r²SCAN predicts that Ti₂NbAuN (titanium niobium gold nitride) in P4/mmm, No. 123 has an absorption cross section per particle volume (C_abs/V) for a small sphere immersed in water, 400 to 700 nm of 15 μm²/μm³ and an absorption cross section per particle volume (C_abs/V) for a small sphere immersed in water, 700 to 1350 nm of 4.2 μm²/μm³.

r²SCAN gives MgRhCu₄ intermetallic in F4̄3m, No. 216 an absorption cross section per particle volume (C_abs/V) for a small sphere immersed in water, 400 to 700 nm of 13 μm²/μm³ and an absorption cross section per particle volume (C_abs/V) for a small sphere immersed in water, 700 to 1350 nm of 3.8 μm²/μm³.

r²SCAN predicts that Mg₄PtZn₃ intermetallic in P4/mmm, No. 123 has an absorption cross section per particle volume (C_abs/V) for a small sphere immersed in water, 400 to 700 nm of 9.7 μm²/μm³ and an absorption cross section per particle volume (C_abs/V) for a small sphere immersed in water, 700 to 1350 nm of 1.5 μm²/μm³.

r²SCAN predicts that CsCl-type LuCd in Pm-3m has an absorption cross section per particle volume (C_abs/V) for a small sphere immersed in water, 400 to 700 nm of 19 μm²/μm³ and an absorption cross section per particle volume (C_abs/V) for a small sphere immersed in water, 700 to 1350 nm of 6.3 μm²/μm³.

r²SCAN gives Ca₃Au₉Al₂ intermetallic in Immm, No. 71 an absorption cross section per particle volume (C_abs/V) for a small sphere immersed in water, 400 to 700 nm of 27 μm²/μm³ and an absorption cross section per particle volume (C_abs/V) for a small sphere immersed in water, 700 to 1350 nm of 4.2 μm²/μm³.

r²SCAN gives La₂MgAg₃In₄ intermetallic in P4̄m2, No. 115 an absorption cross section per particle volume (C_abs/V) for a small sphere immersed in water, 400 to 700 nm of 20 μm²/μm³ and an absorption cross section per particle volume (C_abs/V) for a small sphere immersed in water, 700 to 1350 nm of 6.8 μm²/μm³.

r²SCAN predicts that Ag₂Au₃Zn₂ intermetallic in Immm, No. 71 has an absorption cross section per particle volume (C_abs/V) for a small sphere immersed in water, 400 to 700 nm of 21 μm²/μm³ and an absorption cross section per particle volume (C_abs/V) for a small sphere immersed in water, 700 to 1350 nm of 3.0 μm²/μm³.

r²SCAN gives Mo2Co in I4/mcm an absorption cross section per particle volume (C_abs/V) for a small sphere immersed in water, 400 to 700 nm of 7.9 μm²/μm³ and an absorption cross section per particle volume (C_abs/V) for a small sphere immersed in water, 700 to 1350 nm of 2.9 μm²/μm³.

r²SCAN gives Sc₄GeAsS₂ in P2/m, No. 10 an absorption cross section per particle volume (C_abs/V) for a small sphere immersed in water, 400 to 700 nm of 16 μm²/μm³ and an absorption cross section per particle volume (C_abs/V) for a small sphere immersed in water, 700 to 1350 nm of 8.3 μm²/μm³.

r²SCAN predicts that V₅Ru₄Rh intermetallic in P4/mmm, No. 123 has an absorption cross section per particle volume (C_abs/V) for a small sphere immersed in water, 400 to 700 nm of 8.0 μm²/μm³ and an absorption cross section per particle volume (C_abs/V) for a small sphere immersed in water, 700 to 1350 nm of 4.3 μm²/μm³.

r²SCAN gives VRh₄Zn₂Ga intermetallic in P4/mmm, No. 123 an absorption cross section per particle volume (C_abs/V) for a small sphere immersed in water, 400 to 700 nm of 8.3 μm²/μm³ and an absorption cross section per particle volume (C_abs/V) for a small sphere immersed in water, 700 to 1350 nm of 3.5 μm²/μm³.

r²SCAN gives ZrCuIn intermetallic in Cmcm, No. 63 an absorption cross section per particle volume (C_abs/V) for a small sphere immersed in water, 400 to 700 nm of 13 μm²/μm³ and an absorption cross section per particle volume (C_abs/V) for a small sphere immersed in water, 700 to 1350 nm of 4.8 μm²/μm³.

r²SCAN predicts that Ca2ZrTiAs4 in P2/m has an absorption cross section per particle volume (C_abs/V) for a small sphere immersed in water, 400 to 700 nm of 14 μm²/μm³ and an absorption cross section per particle volume (C_abs/V) for a small sphere immersed in water, 700 to 1350 nm of 5.6 μm²/μm³.

r²SCAN predicts that Y₃Ag₂Ga₃ intermetallic in Cmcm, No. 63 has an absorption cross section per particle volume (C_abs/V) for a small sphere immersed in water, 400 to 700 nm of 22 μm²/μm³ and an absorption cross section per particle volume (C_abs/V) for a small sphere immersed in water, 700 to 1350 nm of 6.3 μm²/μm³.

r²SCAN predicts that Pd₃Te₂Se₆ in R3̄, No. 148 has an absorption cross section per particle volume (C_abs/V) for a small sphere immersed in water, 400 to 700 nm of 18 μm²/μm³ and an absorption cross section per particle volume (C_abs/V) for a small sphere immersed in water, 700 to 1350 nm of 9.4 μm²/μm³.

r²SCAN predicts that Sr₂Ni₄Ga₃Ge (strontium nickel gallium germanide) in P4̄m2, No. 115 has an absorption cross section per particle volume (C_abs/V) for a small sphere immersed in water, 400 to 700 nm of 28 μm²/μm³ and an absorption cross section per particle volume (C_abs/V) for a small sphere immersed in water, 700 to 1350 nm of 4.8 μm²/μm³.

r²SCAN gives TiVMoMn intermetallic in P4mm, No. 99 an absorption cross section per particle volume (C_abs/V) for a small sphere immersed in water, 400 to 700 nm of 11 μm²/μm³ and an absorption cross section per particle volume (C_abs/V) for a small sphere immersed in water, 700 to 1350 nm of 3.7 μm²/μm³.

r²SCAN gives VNi₈B₂ (vanadium nickel boride) in C2/m, No. 12 an absorption cross section per particle volume (C_abs/V) for a small sphere immersed in water, 400 to 700 nm of 13 μm²/μm³ and an absorption cross section per particle volume (C_abs/V) for a small sphere immersed in water, 700 to 1350 nm of 3.2 μm²/μm³.

r²SCAN gives Y₅RuPt₂ intermetallic in Pbam, No. 55 an absorption cross section per particle volume (C_abs/V) for a small sphere immersed in water, 400 to 700 nm of 17 μm²/μm³ and an absorption cross section per particle volume (C_abs/V) for a small sphere immersed in water, 700 to 1350 nm of 5.7 μm²/μm³.

r²SCAN predicts that Ni₄S (nickel sulfide) in P4̄2₁c, No. 114 has an absorption cross section per particle volume (C_abs/V) for a small sphere immersed in water, 400 to 700 nm of 14 μm²/μm³ and an absorption cross section per particle volume (C_abs/V) for a small sphere immersed in water, 700 to 1350 nm of 6.4 μm²/μm³.

r²SCAN predicts that Ag₆InBi intermetallic in Pmm2, No. 25 has an absorption cross section per particle volume (C_abs/V) for a small sphere immersed in water, 400 to 700 nm of 16 μm²/μm³ and an absorption cross section per particle volume (C_abs/V) for a small sphere immersed in water, 700 to 1350 nm of 3.4 μm²/μm³.

r²SCAN predicts that TiNbAlC in P-6m2 has an absorption cross section per particle volume (C_abs/V) for a small sphere immersed in water, 400 to 700 nm of 12 μm²/μm³ and an absorption cross section per particle volume (C_abs/V) for a small sphere immersed in water, 700 to 1350 nm of 5.4 μm²/μm³.

r²SCAN gives CaCuAl₆ intermetallic in P4/mmm, No. 123 an absorption cross section per particle volume (C_abs/V) for a small sphere immersed in water, 400 to 700 nm of 7.9 μm²/μm³ and an absorption cross section per particle volume (C_abs/V) for a small sphere immersed in water, 700 to 1350 nm of 4.7 μm²/μm³.

r²SCAN predicts that Ta3As in I-4 has an absorption cross section per particle volume (C_abs/V) for a small sphere immersed in water, 400 to 700 nm of 11 μm²/μm³ and an absorption cross section per particle volume (C_abs/V) for a small sphere immersed in water, 700 to 1350 nm of 4.0 μm²/μm³.